First-principles data

| Compound | Symmetry | Case | Method | Remark | Result | lab value |
|---|---|---|---|---|---|---|
| Sr2In2O5 | P4/mmm | - | MACE-MPA-0 (machine-learned potential) | - | c$_{11}$ 143.8 GPa; c$_{12}$ 153.7 GPa; c$_{13}$ 52.63 GPa; c$_{33}$ 136.8 GPa; c$_{44}$ 27.47 GPa | - |
| cubic MgSiF$_{6}$ | Fm$\bar{3}$m | - | DFT-LDA | doubtful | harmonic mean of the directional hole effective masses 2.671 mₑ | - |
| rhombohedral In$_{4}$NAs$_{3}$ | R3m | ε$_{biax}$ = -2.4% in the (0001) plane | DFT (PBEsol) | - | atomic volume 24.0 A^3/atom | - |
| Ag2ZnPbO4 | I-4 | - | SevenNet-0 (machine-learned potential) | - | minimum optical phonon frequency ω$_{min}$ at the Γ point (imaginary modes negative) 32.37 cm⁻¹ | - |
| ScSF | P4/nmm | on the lattice of YSF | r2SCAN+D3(BJ)-ATM+SOC | - | calculated band-gap energy 1.30 eV | - |
| orthorhombic V$_{5}$Pd | Cmmm | at a pressure of 3 GPa | r2SCAN meta-GGA | - | calculated band-gap energy 0.00 eV | - |
| wurtzite CdS | P6$_{3}$mc | - | DFT-LDA | - | calculated band-gap energy 0.91 eV | band gap = 2.5 eV (wurtzite) |
| monoclinic Cs$_{2}$Na$_{3}$AgF$_{6}$ | C2 | - | DFT (PBEsol) | - | bulk elastic modulus 37 GPa | - |
| tetragonal SrAl$_{2}$S$_{4}$ | I422 | - | PET-OMAD-S (machine-learned potential) | - | bulk elastic modulus 39 GPa | - |
| monoclinic ordered LiZnAs$_{0.5}$P$_{0.5}$ | Cm | - | DFT (PBEsol) | - | Voigt–Reuss–Hill shear modulus 42.49 GPa; aggregate Young's modulus Y (VRH) 105.2 GPa; ω$_{max}$(Γ) of the simulation cell 337.4 cm⁻¹; energy relative to the composition-weighted average of LiZnAs and LiZnP in their P63mc forms 3.618 meV atom⁻¹; ν$_{H}$ 0.238; polycrystalline longitudinal elastic wave velocity v$_{l}$ 5.250 km s⁻¹ | - |
| monoclinic LiNb$_{3}$O$_{8}$ | Cm | at a pressure of 2 GPa | DFT (PBEsol) | without LO-TO splitting | highest phonon wavenumber at q = 0 (without LO–TO splitting) 957 cm⁻¹ | - |
| trigonal Ga$_{4}$B$_{2}$PSb$_{5}$ | P3m1 | - | r2SCAN0 | doubtful | calculated minimum direct band gap 1.035 eV | - |
| In2AlNAs2 | P3m1 | - | PET-OMAD-S (machine-learned potential) | - | atomic volume 21.9 A^3/atom | - |
| orthorhombic YAu | Cmcm | constrained to the YPd lattice | r2SCAN meta-GGA | - | mean nearest-neighbor separation 2.874 Å; avg. NN distance at the Au site (9 neighbors) 2.972 Å | - |
| TeSe2 | R-3m | +1% uniaxial strain along [1-100] | r2SCAN+D3(BJ) | - | calculated band-gap energy 0.19 eV | - |
| cubic ScAgCuIn | F$\bar{4}$3m | +2% biaxial strain parallel to (001), zero out-of-plane strain | PET-OMat-S (machine-learned potential) | - | strain energy per atom 7.997 meV atom⁻¹; average in-plane stress (tensile positive) 3.374 GPa | - |
| orthorhombic TiAl$_{5}$ | Amm2 | - | r2SCAN meta-GGA | - | lattice parameter a 4.655 Å; lattice parameter b 2.808 Å; length of lattice vector c 14.63 Å; mass per unit volume 3.173 g/cc; mean nearest-neighbor separation 2.791 Å | - |
| Ta2W3Ge | R-3m | - | HSE06 hybrid DFT | - | atomic volume 16.7 A^3/atom | - |
| monoclinic Cs$_{2}$TeSOF$_{4}$ | Cm | - | OFR2 | doubtful | harmonic mean of the directional hole effective masses 3.191 mₑ | - |
| YAg2GaSi | Cmcm | - | DFT (PBEsol) | doubtful: two programs disagree under PBEsol | energy relative to the composition-weighted average of YAg$_{2}$Si$_{2}$ and YAg$_{2}$Ga$_{2}$ in their I4/mmm forms -7.399 meV atom⁻¹ | - |
| TiNi2In | Fm-3m | - | HSE06 hybrid DFT | - | atomic volume 13.9 A^3/atom | - |
| rhombohedral Sr$_{2}$CuO$_{2}$Cl | R$\bar{3}$m | - | DFT (PBEsol) | - | formation energy from the elements -2.21 eV/atom | - |
| KFeO6Cl | P312 | - | MACE-MPA-0 (machine-learned potential) | - | minimum optical phonon frequency ω$_{min}$ at the Γ point (imaginary modes negative) 82.78 cm⁻¹ | - |
| Sr3Ta2O8 | R-3m | on the lattice of Ba3Ta2O8 | HSE06 hybrid DFT | - | calculated minimum direct band gap 5.343 eV | - |